Calculated properties

RPBE on rescaled r2SCAN geometries gives O migration by the interstitial mechanism in Ti2AlC [P63/mmc] (remark: not checked against measurements; reaching this path from the most stable site may cost more) a migration barrier for diffusion within the (001) plane (without zero-point energy) of 1.22 eV and a migration barrier for diffusion within the (001) plane (with zero-point energy from r2SCAN) of 1.21 eV.